Simulation summary

crystal	method	remark	ε(0)
a-(SiO2)0.571(La2O3)0.143(ZrO2)0.286	DFT (r2SCAN)	a learned potential made the glass	12.7
a-Sb30S70 (at.%)	DFT (r2SCAN)	a learned potential made the glass	13.8
amorphous Sb60S21Te19	DFT (r2SCAN)	a learned potential made the glass	33.9
amorphous Zr60La40 oxide	DFT (r2SCAN)	a learned potential made the glass	24.8
a-(TiO2)0.675(Ta2O5)0.25(BaO)0.075	DFT (r2SCAN)	a learned potential made the glass	25.7
a-(SiO2)0.667(La2O3)0.22(B2O3)0.113	DFT (r2SCAN)	a learned potential made the glass	10.2
a-Hf0.85Zr0.15O0.8N0.8	DFT (r2SCAN)	a learned potential made the glass	26.1
a-(B2O3)0.31(Y2O3)0.238(SiO2)0.413(P2O5)0.04	DFT (r2SCAN)	a learned potential made the glass	8.15
a-(SiO2)0.675(Li2O)0.219(B2O3)0.106	DFT (r2SCAN)	a learned potential made the glass	5.13
a-(ZrO2)0.53(PbO)0.24(TiO2)0.23	DFT (r2SCAN)	a learned potential made the glass	23.3
a-SiON0.667	DFT (r2SCAN)	a learned potential made the glass	5.93
a-Si53N40O7 (2.881 g/cc)	DFT (r2SCAN)	a learned potential made the glass	11.2
amorphous Ti90Si10 oxide	DFT (r2SCAN)	a learned potential made the glass	28.8
a-Si0.69B0.31O1.459N0.257	DFT (r2SCAN)	a learned potential made the glass	3.83
a-(ZnO)0.74(GeO2)0.26	DFT (r2SCAN)	a learned potential made the glass	11.1
amorphous Zn₂₃.₅Si₁₂.₃Ge₅.₃O₅₈.₈	DFT (r2SCAN)	a learned potential made the glass	8.31
a-Si40Se32S28	DFT (r2SCAN)	a learned potential made the glass	5.94
a-(SnO2)0.78(In2O3)0.22	DFT (r2SCAN)	a learned potential made the glass	14.8
a-Si0.62Al0.38O1.551N0.172	DFT (r2SCAN)	a learned potential made the glass	6.00
a-(ZrO2)0.57(TiO2)0.43	DFT (r2SCAN)	a learned potential made the glass	31.7
amorphous Si50Y28Al22 oxide	DFT (r2SCAN)	a learned potential made the glass	8.54
a-Hf0.78La0.12Lu0.1O0.756N0.756	DFT (r2SCAN)	a learned potential made the glass	24.1
a-Hf0.5Sc0.35Al0.15O0.7N0.7	DFT (r2SCAN)	a learned potential made the glass	21.3
a-(HfO2)0.667(Lu2O3)0.333	DFT (r2SCAN)	a learned potential made the glass	15.0
amorphous Sb30Ga10Se50Te10	DFT (r2SCAN)	a learned potential made the glass	28.3
a-Si32C63H5 (at.%, 2.841 g/cc)	DFT (r2SCAN)	a learned potential made the glass	12.8
a-(PbO)0.5(TiO2)0.5	DFT (r2SCAN)	a learned potential made the glass	24.6
a-(Ta2O5)0.548(HfO2)0.238(La2O3)0.04(TeO2)0.175	DFT (r2SCAN)	a learned potential made the glass	17.9
a-Si21Te27Se52	DFT (r2SCAN)	a learned potential made the glass	11.3
a-B40C26N29H5 (at.%, 2.965 g/cc)	DFT (r2SCAN)	a learned potential made the glass	9.67
a-(SiO2)0.684(B2O3)0.25(P2O5)0.066	DFT (r2SCAN)	a learned potential made the glass	3.66
a-Ag10Ge26Te27Se37	DFT (r2SCAN)	a learned potential made the glass	19.7